Computed values

Hf0.5Zr0.5O2 in the tetragonal P42/nmc structure with Gd replacing 6.25% of the cations, charge-balanced by vacancies on 1.56% of the O sites, clamped to the polar phase's (001) plane at 0% biaxial strain, in its own lowest orientation, one quasi-random Hf15Zr15Gd2O63 cell
functional: PBEsol
remark: not checked against measurements; the tetragonal cell is distorted, and is tetragonal only on average
average high-frequency dielectric constant ε∞: 5.25

tetragonal Hf0.5Zr0.5O2 (P42/nmc) with cation sites 12.5% occupied by V and 3.12% vacant as charge compensation, stress-free, one quasi-random Zr14Hf13V4O64 cell
functional: r²SCAN+rVV10
remark: not checked against measurements; the tetragonal cell is distorted, and is tetragonal only on average
average high-frequency dielectric constant ε∞: 5.09

monoclinic (P21/c) Hf0.5Zr0.5O2 with N on 9.38% of the anion sites and compensating vacancies on 4.69% of the O sites, stress-free, one quasi-random Hf16Zr16O55N6 cell
functional: r²SCAN
remark: not checked against measurements
average high-frequency dielectric constant ε∞: 4.93

monoclinic (P21/c) ZrO2 with Tm on 18.8% of the cation sites and compensating vacancies on 4.69% of the O sites, stress-free, one quasi-random Zr26Tm6O61 cell
functional: PBEsol
remark: not checked against measurements; the monoclinic phase is strongly distorted
average high-frequency dielectric constant ε∞: 5.03

monoclinic (P21/c) ZrO2 with Ge on 12.5% of the cation sites, the dopants successively filling adjacent cation planes perpendicular to the polar phase's b axis, stress-free, Zr28Ge4O64 cell
functional: PBEsol
remark: not checked against measurements
average high-frequency dielectric constant ε∞: 5.21

La,Al-codoped t-ZrO2 (P42/nmc) with 6.25% La and 6.25% Al on the cation sublattice and 3.12% of O sites vacant for charge compensation, stress-free, one quasi-random Zr28La2Al2O62 cell
functional: r²SCAN
remark: not checked against measurements; the tetragonal cell is distorted, and is tetragonal only on average
average high-frequency dielectric constant ε∞: 4.91

Si-doped tetragonal ZrO2 (P42/nmc) with 6.25% of the cation sites substituted, clamped to the polar phase's (111) plane at -1% biaxial strain, in its own lowest orientation, one quasi-random Zr30Si2O64 cell
functional: r²SCAN+rVV10
remark: not checked against measurements; the tetragonal cell is distorted, and is tetragonal only on average
average high-frequency dielectric constant ε∞: 4.96

Hf0.5Zr0.5O2 in the tetragonal P42/nmc structure with Mg replacing 3.12% of the cations, charge-balanced by vacancies on 1.56% of the O sites, clamped to the polar phase's (001) plane at -1% biaxial strain, in its own lowest orientation, one quasi-random Zr16Hf15MgO63 cell
functional: r²SCAN+rVV10
remark: not checked against measurements
average high-frequency dielectric constant ε∞: 4.87

ZrO2 in the tetragonal P42/nmc structure with Y replacing 6.25% of the cations, charge-balanced by vacancies on 1.56% of the O sites, clamped to the polar phase's (111) plane at +2% biaxial strain, in its own lowest orientation, one quasi-random Zr30Y2O63 cell
functional: r²SCAN+rVV10
remark: not checked against measurements; the tetragonal cell is distorted, and is tetragonal only on average
average high-frequency dielectric constant ε∞: 4.96

m-ZrO2 (space group P21/c) with substitutional Gd at 6.25% and Sc at 6.25% of cation sites plus charge-compensating vacancies at 3.12% of O sites, stress-free, one quasi-random Zr28Gd2Sc2O62 cell
functional: HSE06
remark: not checked against measurements
average high-frequency dielectric constant ε∞: 4.39

Sr-Ta co-doped m-ZrO2 (P21/c), 3.12 cat% Sr and 6.25 cat% Ta, stress-free, one quasi-random Zr29Ta2SrO64 cell
functional: LDA
remark: not checked against measurements
average high-frequency dielectric constant ε∞: 5.33

polar orthorhombic (space group No. 29) ZrO2 co-substituted with Y (3.12% of cation sites) and Ga (3.12% of cation sites) plus compensating O-site vacancies (1.56% of O sites), stress-free, one quasi-random Zr30YGaO63 cell
functional: r²SCAN+rVV10
remark: not checked against measurements
average high-frequency dielectric constant ε∞: 4.98

O-deficient, Cd-doped monoclinic ZrO2 (P21/c), 6.25% of cation sites holding Cd and 3.12% of O sites empty for charge neutrality, stress-free, one quasi-random Zr30Cd2O62 cell
functional: PBEsol
remark: not checked against measurements
average high-frequency dielectric constant ε∞: 5.22

monoclinic (P21/c) ZrO2 with Si on 12.5% of the cation sites, with the dopants filling adjacent cation planes in turn, normal to the polar phase's a axis, stress-free, Zr28Si4O64 cell
functional: r²SCAN
remark: not checked against measurements
average high-frequency dielectric constant ε∞: 4.68

monoclinic (P21/c) Hf0.5Zr0.5O2 with Si on 9.38% of the cation sites, stress-free, one quasi-random Zr15Hf14Si3O64 cell
functional: r²SCAN
remark: not checked against measurements; the monoclinic phase is strongly distorted
average high-frequency dielectric constant ε∞: 4.57

monoclinic (P21/c) Hf0.5Zr0.5O2 with Sb on 12.5% of the cation sites and compensating vacancies on 3.12% of the O sites, stress-free, one quasi-random Hf14Zr14Sb4O62 cell
functional: PBEsol
remark: not checked against measurements
average high-frequency dielectric constant ε∞: 5.40